Al₂O₃(0001) (α phase, clean surface), C atom (bonded to 3 H and C; one of 4 alike) of intact adsorbed Si(OEt)4, coverage 0.73 per nm²
functional: r2SCAN ΔSCF on r2SCAN+rVV10 geometries
remark: its lab check passed, but had no case like this
C 1s XPS peak position on a binding-energy scale zeroed at the adsorbate-free surface's vacuum level and calibrated with one measured line: 291.11 eV

SiO₂(101) (α-cristobalite, single SiOH: 4.9 nm⁻²), C atom (in C2H7HfO3Zn; bonded to 3 H and C) of the adsorbed product of the step Hf-O-H* + ZnEt2 → Hf-O-ZnEt* + C2H6 (earlier: HfCl4 binds at O-H and loses Cl as HCl, then H2O replaces the grafted group's Cl with OH, releasing HCl (three times)), coverage 0.61 per nm²
functional: PBEsol ΔSCF on r2SCAN+rVV10 geometries
remark: its lab check passed, but had no case like this; the product may have lower forms
C 1s XPS peak position on a binding-energy scale zeroed at the adsorbate-free surface's vacuum level and calibrated with one measured line: 290.08 eV

bare β-Si3N4(0001), C atom (in CH3O; bonded to 3 H and O) of reacted MeOH (split into CH3O (on Si) and H (on N)), coverage 0.67 per nm²
functional: HSE06 ΔSCF on r2SCAN+rVV10 geometries
remark: its lab check passed, but had no case like this; the surface is metastable, as it has a lower form; other products may be lower
C 1s XPS peak position on a binding-energy scale zeroed at the adsorbate-free surface's vacuum level and calibrated with one measured line: 291.37 eV

bare AlN(10-10), C atom (in CH3; bonded to 3 H, and to Al of the surface) of reacted SiMe4 (split into C3H9Si (on Al and N) and CH3 (on Al)), coverage 1.08 per nm²
functional: HSE06 ΔSCF on r2SCAN+rVV10 geometries
remark: its lab check passed, but had no case like this; other products may be lower
C 1s XPS peak position on a binding-energy scale zeroed at the adsorbate-free surface's vacuum level and calibrated with one measured line: 287.82 eV

(2×2)-O/Ru(0001) (0.25 ML, hcp hollow), C atom (bonded to 3 C, and to 2 Ru of the surface) of intact adsorbed benzaldehyde, coverage 0.99 per nm²
functional: r2SCAN ΔSCF on r2SCAN+rVV10 geometries
remark: its lab check passed, but had no case like this; a bond of the surface opens
C 1s BE (vs. EF, one-point calibration to experiment): 284.35 eV

pristine molybdenum (110) substrate, C atom (in CH2; bonded to 2 H, and to 3 Mo of the surface) of the adsorbed product of the step Me* → CH2* + H* (earlier: Me is adsorbed alone), coverage 0.89 per nm²
functional: PBEsol ΔSCF on r2SCAN+rVV10 geometries
remark: the product may have lower forms
C 1s BE (vs. EF, one-point calibration to experiment): 283.57 eV

hydroxylated monoclinic HfO2(-111), with 2.3 terminal OH and 2.3 bridging OH per nm², C atom (in C6H17HfN2; bonded to 2 H, N and C; one of 2 alike) of the adsorbed product of the step O-Hf(NEtMe)3* → O-HfH(NEtMe)2* + MeN=CHMe (earlier: Hf(NEtMe)4 binds at O-H and loses NEtMe as HNEtMe), coverage 0.76 per nm²
functional: r2SCAN ΔSCF on r2SCAN+rVV10 geometries
remark: its lab check passed, but had no case like this; the product may have lower forms
C 1s XPS peak position on a binding-energy scale zeroed at the adsorbate-free surface's vacuum level and calibrated with one measured line: 290.65 eV

gaseous ethylbenzene (PhEt), C atom (bonded to H and 2 C; the 2nd highest in binding energy of 3 such), isolated molecule
functional: PBEsol ΔSCF on r2SCAN+rVV10 geometries
C 1s binding energy (referenced to the vacuum level, calibrated to one measured line): 290.11 eV
EB(C 1s) − EB(C 1s of C bonded to 4 H in gas-phase CH₄): -0.73 eV